* Rb2Au6SnPb [R3m]: r2SCAN crystal density 9.574 g/cm3, average distance from each atom to its closest neighbor 2.872 Å, lattice parameter a 7.218 Å, lattice constant c 19.36 Å, average Pb-site bond length (6 nearest neighbors) 2.824 Å
* PdOF3 [C2/m]: rVV10 crystal density 4.419 g/cm3, average distance from each atom to its closest neighbor 1.832 Å, lattice parameter a 10.81 Å, unit cell dimension b 3.533 Å, lattice constant c 7.306 Å, conventional unit-cell parameter β 104.8 degrees
* Ti3Ru2In3 [P-62m]: r2SCAN crystal density 8.120 g/cm3, average distance from each atom to its closest neighbor 2.733 Å, lattice parameter a 7.276 Å, lattice constant c 3.079 Å, average Ru-site bond length (11 nearest neighbors) 2.790 Å
* Ca3Ni7SiGe [R-3m], R-3m-ordered, unlike-pair fraction 100%: r2SCAN crystal density 5.898 g/cm3, average distance from each atom to its closest neighbor 2.495 Å, lattice parameter a 5.185 Å, lattice constant c 45.84 Å